Computed values

Pt-for-Zr substitution in amorphous Zr41Si11N48, averaged over the different sites | PBEsol on r2SCAN geometries (remark: not checked against measurements; a learned potential made the glass; some hops differ from the host atom's; only 1 site gave a value; sites were chosen for an easy hop of the host's atom) | binding energy to a neighbouring Zr vacancy (positive if they attract): -0.92 eV | activation energy of the vacancy hop relative to Zr's own (barrier difference less binding): -0.70 eV
Ir-for-Zr substitution in amorphous ZrB2, averaged over the different sites | r²SCAN (remark: not checked against measurements; a learned potential made the glass; some hops don't start from their lowest state; some hops differ from the host atom's; sites were chosen for an easy hop of the host's atom) | binding energy to a neighbouring Zr vacancy (positive if they attract): 0.09 eV | activation energy of the vacancy hop relative to Zr's own (barrier difference less binding): 0.13 eV